We ran RPBE ΔSCF on r2SCAN+rVV10 geometries on a surface Ta atom (bonded to 5 N, and to Cl of the adsorbate; 0.6 Å below the adsorbate-free surface's top heavy atom; one of 2 alike) beside intact adsorbed SiH2Cl2 on clean c-TaN(100) with a distorted structure (coverage 0.65 per nm²) (remark: its lab check passed, but had no case like this; the thin slab distorts; the surface is metastable, as it has a lower form; the slab is probably too thin, so it may be 0.4 eV off; at best metastable, as a reacted form is lower) and found that its ΔEB(Ta 4f7/2) relative to the substrate line is -0.14 eV.

When a Ta atom (in C8H24N4Ta; bonded to 4 N, and to 2 O of the surface) of the adsorbed product of the step O-H* + Ta(NMe2)5 → O-Ta(NMe2)4* + HNMe2 on Ta2O5 (amorphous, 4.7 surface OH per nm²) (coverage 0.79 per nm²) is calculated with HSE06 ΔSCF on r2SCAN+rVV10 geometries (remark: its lab check passed, but had no case like this; one small patch, and a learned potential made the glass; the surface is metastable, as it has a lower form; the product may have lower forms; less sure for a transition metal in a compound), the ΔEB(Ta 4f7/2) relative to the substrate line is -1.81 eV.